Computed values

Compound & Symmetry & Theory & Volume per atom [A^3/atom] \\
\hline
BaMnWSnO6 & F-43m & DFT-PBEsol & 13.1 \\